Calculations on a zinc atom occupying an aluminum lattice site (11-fold site) in ZrPdAl5 [P4/mmm] (on 1 of 20 sublattice sites) with PBEsol yield a substitution energy E_sub of 0.0 eV.
With r2SCAN, we obtain for neutral copper in an interstitial position in BaLaF5 [C2/c] (28 atoms per supercell) a net spin magnetisation per cell of 1 μB and a highest spin moment of any atom of 0.131 μB.
Calculations on a neutral indium-on-magnesium antisite in SrMg2In9 [P4/mmm] (24 atoms per supercell) with PBEsol yield an average DOS within approximately ±0.4 eV of the Fermi level of 0.443 states/eV per atom.
With HSE06, we obtain for a rhenium atom occupying a tungsten lattice site (6-fold site) in HfW2 [P63/mmc] (on 1 of 24 sublattice sites) an average DOS within approximately ±0.4 eV of the Fermi level of 0.358 states/eV per atom.
With r2SCAN, we obtain for HfTiAuCu [P4mm] a heat of formation of -0.3 eV atom⁻¹.
With r2SCAN, we obtain for a neutral vacant aluminum site (next to 13 Cu and 1 Ru) in RuCu8Al3 [P3m1] (48 atoms per supercell, pure elements as reference) an energy of formation of 2.1 eV.
With r2SCAN+rVV10, we obtain for Se2Te [C2] a cell volume per atom of 29 Å3/atom.
With MACE-MPA-0 (machine-learned potential), we obtain for the (101) surface of Ba5CaMg4 [P4/mmm] (8.4 Å film) a surface energy σ of 0.4 J/m².
With PET-OMAD-S (machine-learned potential), we obtain for ScBi3Se6 [P21/m] a K_0 of 38 GPa.
With r2SCAN, we obtain for Rb2PoCl6 [I4/m] (remark: doubtful) a hole effective mass (harmonic mean over directions) of 2.333 mₑ.
With r2SCAN, we obtain for a chlorine atom occupying a selenium lattice site (next to 4 Hg) in Hg2ZnSe3 [P3m1] (on 1 of 12 sublattice sites) (remark: doubtful) a substitution energy E_sub of 0.0 eV.
Calculations on Cs2Sb (010) [Pnma] (9.5 Å slab) with PBEsol (remark: doubtful) yield a conduction band minimum below the vacuum level of 1.5 eV.
With GW (G₀W₀@r2SCAN), we obtain for SrSn2Se3 [P-3m1] a calculated band-gap energy of 0.7 eV.
Calculations on LiSb3O4Cl2 [Amm2] with PBE0 yield a calculated max. energy gap near E_F of 3.514 eV and a calculated E_LUMO − E_HOMO of 3.514 eV.
Calculations on FeCoPd2P2 [P-4m2] with r2SCAN yield an average DOS within approximately ±0.4 eV of the Fermi level of 0.544 states/eV per atom.
Calculations on a neutral vacant sulfur site (site 2 of 2) in KTiS2 [R3m] (28 atoms per supercell) with vdW-DF3-opt1 yield an average DOS within approximately ±0.4 eV of the Fermi level of 0.648 states/eV per atom.
Calculations on a sheet of Na2ZrCl6 [R-3] (1 layer) with rVV10 yield a conduction band minimum below the vacuum level of 4.5 eV.
Calculations on BaMg2S3 [Immm] with MACE-MPA-0 (machine-learned potential) yield a heat of formation of -1.6 eV atom⁻¹.
Calculations on CoMnS3 (010) [P21/m] (11.4 Å slab) with PET-OMat-S (machine-learned potential) yield a surface energy σ of 0.6 J/m².
Calculations on a neutral vacant titanium site in NaTi2O4 [Fd-3m] (28 atoms per supercell, pure elements as reference) with r2SCAN yield an energy of formation of 3.2 eV.
Calculations on BaBiS2F (100) [P4/nmm] (6.3 Å slab) with SevenNet-l3i5 (machine-learned potential) yield a surface energy σ of 0.5 J/m².
Calculations on the (001) surface of Ni2SeTe2 [P-1] (5.0 Å film) with PBEsol yield an electron work function of 4.8 eV.
With BEEF-vdW, we obtain for neutral nitrogen in an interstitial position in ScNb2Rh9 [P4/mmm] (48 atoms per supercell, pure elements as reference) (remark: doubtful: it includes the strain energy of another functional's geometry) an energy of formation of 0.8 eV.
Calculations on the (001) surface of Zr2Ag4Zn3 [Fmmm] (6.7 Å film) with PBEsol yield an electron work function of 4.5 eV.